Simulation summary

When the reaction O-[C3H9Si]* + Ru(EtCp)2 → O-Ru(EtCp)* + [C3H9Si]EtCp (Ru(EtCp)2 = bis(ethylcyclopentadienyl)ruthenium) at a full inhibitor layer of (dimethylamino)trimethylsilane (bound by SiMe3(NMe2) + H* → SiC3H9* + C2H7N; 3.4 per nm²), less one molecule per cell, on amorphous TiO2 with 4.1 OH per nm² (1.46 nm² cell, gas at 10 Pa) is calculated with transition-state theory on HSE06-D3(BJ)//r2SCAN+rVV10 (remark: not checked against measurements; one patch of a glass that a learned potential made; with estimated vibrations), the log10 of the rate constant from the adsorbed state in s⁻¹ at 250 °C is -29.4. When the reaction N-H* + MoO2Cl2 → N-MoO2Cl* + HCl at a full inhibitor layer of 1,2-ethanedithiol (bound by ethanedithiol + NH2* → C2H5S2* + NH3; 3.4 per nm²) on a-Si3N4 surface bearing 4.3 NH2 groups and 4.3 NH groups per nm² (1.16 nm² slab cell, gas phase at 10 Pa) is calculated with transition-state theory on optB88-vdW//r2SCAN+rVV10 (remark: not checked against measurements; its edge-sharing tetrahedra may be unusually reactive; one patch of a glass that a learned potential made; the reference layer relaxed to a lower form; the slab has a lower form; with estimated vibrations), the log10 of the rate constant from the adsorbed state in s⁻¹ at 400 °C is 3.3. When the reaction TiCl4 → TiCl3* + Cl* on amorphous HfO2 with 6.7 OH/nm² (1.19 nm² slab cell, gas phase at 10 Pa) is calculated with transition-state theory on rev-vdW-DF2//r2SCAN+rVV10 (remark: this method missed its lab check on sticking probabilities; a lower path may exist; a proton moves first, over the path's highest saddle; includes a surface proton's move; one patch of a glass that a learned potential made; other bonds change too; the adsorbed molecule has a nearly broken bond), the log10 of the rate constant from the adsorbed state in s⁻¹ at 250 °C is 6.3. When the reaction [CH3S]* + Ru(tmm)(CO)3 → [CH3S]Ru(tmm)(CO)2* + CO (Ru(tmm)(CO)3 = tricarbonyl(trimethylenemethane)ruthenium) at a full inhibitor layer of methanethiol (bound by MeSH → CH3S* + ½ H2; 6.3 per nm²), less one molecule per cell, on bare Ru(0001) (1.57 nm² cell, gas at 10 Pa) is calculated with transition-state theory on optB88-vdW//r2SCAN+rVV10 (remark: not checked against measurements; a spectator ligand has slipped on or left its metal; from a constrained structure, not a true saddle; with estimated vibrations), the log10 of the rate constant from the adsorbed state in s⁻¹ at 250 °C is 6.9. When the reaction triazole → C2H2N3* + H* (by C-H scission; triazole = 1,2,4-triazole) on bare Mo(110) (1.12 nm² cell, gas at 10 Pa) is calculated with transition-state theory on rev-vdW-DF2//r2SCAN+rVV10 (remark: this method missed its lab check on sticking probabilities; with estimated vibrations), the log10 of the rate constant from the adsorbed state in s⁻¹ at 250 °C is 6.2. We ran transition-state theory on rev-vdW-DF2//r2SCAN+rVV10 on the reaction RuCpEt(CO)2 → Ru(C5H5)Et(CO)* + CO (RuCpEt(CO)2 = dicarbonyl(cyclopentadienyl)(ethyl)ruthenium) at a full inhibitor layer of bis(dimethylamino)dimethylsilane (bound by SiMe2(NMe2)2 + H* → SiC4H12N* + C2H7N; 0.7 per nm²) on methylated amorphous SiO2 (a model of SiOCH), with 2.8 Si-CH3 and 1.4 OH per nm² (1.45 nm² cell, gas at 10 Pa) (remark: not checked against measurements; from a constrained structure, not a true saddle; one patch of a glass that a learned potential made; the slab may have a lower form; with estimated vibrations) and found that its log10 of the rate constant from the adsorbed state in s⁻¹ at 250 °C is -16.3. We ran transition-state theory on optB88-vdW//r2SCAN+rVV10 on the reaction O-H* + AlMe2(OiPr) → O-AlMe2* + iPrOH (AlMe2(OiPr) = isopropoxodimethylaluminium) at a full inhibitor layer of acetylacetone (enol) (bound by Hacac + OH* → C5H7O2* + H2O; 3.6 per nm²) on amorphous Al2O3 with 7.2 OH/nm² (1.11 nm² slab cell, gas phase at 10 Pa) (remark: not checked against measurements; one patch of a glass that a learned potential made; the slab has a lower form; with estimated vibrations) and found that its log10 of the rate constant from the adsorbed state in s⁻¹ at 250 °C is -7.4. When the reaction [C5H7O2]* + Hf(NEtMe)4 → NEtMe* + [C5H7O2]Hf(NEtMe)3* (Hf(NEtMe)4 = tetrakis(ethylmethylamido)hafnium) at a full inhibitor layer of acetylacetone (enol) (bound by Hacac → C5H7O2* + ½ H2; 2.7 per nm²) on clean (111) surface of copper (1.48 nm² slab cell, gas phase at 10 Pa) is calculated with transition-state theory on rev-vdW-DF2//r2SCAN+rVV10 (remark: not checked against measurements; from a constrained structure, not a true saddle; with estimated vibrations), the log10 of the rate constant from the adsorbed state in s⁻¹ at 250 °C is 3.2. When the reaction [C2H3O2]* + Ru(EtCp)2 → EtCp* + [C2H3O2]Ru(EtCp)* (Ru(EtCp)2 = bis(ethylcyclopentadienyl)ruthenium) at a full inhibitor layer of acetic acid (bound by AcOH → C2H3O2* + ½ H2; 7.4 per nm²), less one molecule per cell, on clean (110) surface of tungsten (1.48 nm² slab cell, gas phase at 10 Pa) is calculated with transition-state theory on rev-vdW-DF2//r2SCAN+rVV10 (remark: not checked against measurements; from a constrained structure, not a true saddle; with estimated vibrations), the log10 of the rate constant from the adsorbed state in s⁻¹ at 250 °C is -51.9. When the reaction MoCl5 → MoCl5* (between the inhibitors) at a full inhibitor layer of methanethiol (bound by MeSH → CH3S* + ½ H2; 6.2 per nm²) on bare TiN(100) slab (1.78 nm² slab cell, gas phase at 10 Pa) is calculated with transition-state theory on optB88-vdW//r2SCAN+rVV10 (remark: not checked against measurements; from a constrained structure, not a true saddle; its electronic state is in doubt; the adsorbed precursor is ionized, so this holds only at about one per cell; the top may be a constrained point on the way into the layer; with estimated vibrations), the log10 of the rate constant from the adsorbed state in s⁻¹ at 400 °C is 9.4.